DFT results

| crystal | symmetry | system | theory | result |
|---|---|---|---|---|
| SrCuZn2Ga | No. 44 | - | PET-MAD-S 1.6 (machine-learned potential) | lowest optical phonon frequency at Γ (imaginary shown as negative) 77.03 cm⁻¹ |
| TaWMo2P4 | Amm2 | - | PET-OMat-S (machine-learned potential) | lowest optical phonon frequency at Γ (imaginary shown as negative) 103.0 cm⁻¹ |
| Sr3Ag2Mg2P4 | No. 164 | - | PET-OMat-S (machine-learned potential) | lowest optical phonon frequency at Γ (imaginary shown as negative) 53.39 cm⁻¹ |
| GaAl5SbAs5 | No. 156 | - | GFN1-xTB (tight binding) | lowest optical phonon frequency at Γ (imaginary shown as negative) -35.87 cm⁻¹ |
| Cu2ZnSnS2Te2 | No. 42 | at 2 GPa | PET-OMat-S (machine-learned potential) | lowest optical phonon frequency at Γ (imaginary shown as negative) 49.97 cm⁻¹ |
| HgZn3S4 | Amm2 | - | PBEsol | lowest optical phonon frequency at Γ (imaginary shown as negative) 30.49 cm⁻¹; Tr(κL)/3 at room temperature 4.063 W/m-K; isotropic average of the lattice thermal conductivity tensor at room temperature in the absence of isotopic disorder 4.205 W/m-K |
| BaMgNa2V2O8 | P-3 | - | PET-OMAD-S (machine-learned potential) | lowest optical phonon frequency at Γ (imaginary shown as negative) 37.48 cm⁻¹ |
| TiAu5 | Cmmm | at 15 GPa | PBEsol | lowest optical phonon frequency at Γ (imaginary shown as negative) 75.21 cm⁻¹ |
| BaCaPCl | R3m | - | PET-OMat-S+D3(BJ) (machine-learned potential) | lowest optical phonon frequency at Γ (imaginary shown as negative) 90.60 cm⁻¹; Tr(κL)/3 at room temperature 1.626 W/m-K; basal-plane (⊥ c) lattice thermal conductivity at room temperature 1.902 W/m-K; lattice thermal conductivity κL along c at room temperature 1.075 W/m-K; isotropic average of the lattice thermal conductivity tensor at room temperature in the absence of isotopic disorder 1.636 W/m-K |
| NiB2 | P63/mmc | - | HSE06 | lowest optical phonon frequency at Γ (imaginary shown as negative) 201.6 cm⁻¹ |
| VFe3 | Pm-3m | +1% uniaxial strain along [111], other dimensions held | CHGNet 0.3.0 (machine-learned potential) | lowest optical phonon frequency at Γ (imaginary shown as negative) 144.8 cm⁻¹ |
| cubic perovskite BaMoO3 | - | uniaxially strained by -0.5% along [001] | HSE12s | lowest optical phonon frequency at Γ (imaginary shown as negative) 148.3 cm⁻¹ |